First-principles data

According to PBEsol, a perovskite cell of 8 CaTiO3 units with co-substitution of 2 Ca by Ba and 2 Ti by Zr (one quasi-random realization, no residual stress) (remark: not checked against measurements; the perovskite cell's tilts and polarity may come from its cation order) has an energy of formation from the perovskites, 0.75 CaTiO3 + 0.25 BaZrO3 of 178.2 meV per formula unit.